We ran r2SCAN on diffusion of the O self-interstitial along the (01-12) twin boundary in corundum Al2O3 (Q = 0) (remark: this method missed its lab check) and found that its E_m along [21̄1̄0] is 1.68 eV, its E_m along [011̄1̄] is 0.59 eV, its lowest activation energy for migration along the boundary minus that in the bulk is -0.62 eV and its migration barrier in the easiest direction minus the bulk's, plus the segregation energy is -1.44 eV.